1. B at the Cu(111)/α-Al₂O₃(0001) coincidence interface with Al-terminated α-Al₂O₃, 0.72 nm² of interface per solute atom, surface cell ratio 13:4, relative rotation 13.9°, residual Al₂O₃ strain -4.2% / -4.2%: RPBE (remark: not checked against measurements; an idealized interface, with no sites tried inside the Al2O3; the cell's two interfaces act on each other across the thin layer; a lower, rearranged form isn't counted) segregation energy from an interstitial site in bulk Cu (negative if bound) (most stable site) -2.24 eV
2. N at the Cu(111)/B1-TaN(111) CSL interface (Ta termination), 0.72 nm² of interface per solute atom, surface cell ratio 13:9, relative rotation 13.9°, residual TaN strain -2.3% / -2.3%: DFT (PBEsol) (remark: not checked against measurements; an idealized interface, with no sites tried inside the TaN; the partner has distorted) segregation energy from an interstitial site in bulk Cu (negative if bound) (most stable site) -2.74 eV
3. C at the coincidence interface of Cu(111) with C-terminated 3C-SiC(-1-1-1), 0.72 nm² of interface per solute atom, surface cell ratio 13:9, relative rotation 13.9°, residual SiC strain -1.4% / -1.4%: r2SCAN meta-GGA (remark: not checked against measurements; an idealized interface, with no sites tried inside the SiC) segregation energy from an interstitial site in bulk Cu (negative if bound) (most stable site) -0.31 eV
4. nitrogen at the Σ19 (331)[11̄0] symmetric tilt grain boundary in face-centered cubic copper, solute coverage of one atom per 1.11 nm²: RPBE (remark: the same calculation in r2SCAN missed its lab check) segregation energy from an interstitial site in bulk Cu (negative if bound) (most stable site) -0.48 eV
5. B at the Cu(111)/Ta₂N(0001) coincidence interface (trigonal Ta₂N, Ta-terminated), 0.72 nm² of interface per solute atom, surface cell ratio 13:9, relative rotation 13.9°, residual Ta₂N strain -1.2% / -1.2%: r2SCAN meta-GGA (remark: not checked against measurements; an idealized interface, with no sites tried inside the Ta2N) segregation energy from an interstitial site in bulk Cu (negative if bound) (most stable site) -1.56 eV